Calculations on a Zn atom (bonded to 6 O; 3.37 Å from the defect) at interstitial H (charge +1; as a hydroxyl; nearest metals Ga at 2.4 Å, Zn at 2.5 Å, Zn at 2.6 Å, In at 2.9 Å and Zn at 2.9 Å) in a-InGaZnO4 (cooling rate 270 K/ps) with LAK on r2SCAN geometries (remark: such values missed their lab check; a learned potential made the glass; includes a lasting rearrangement of the glass) yield a quadrupole coupling C_Q of ⁶⁷Zn of -12.2 MHz.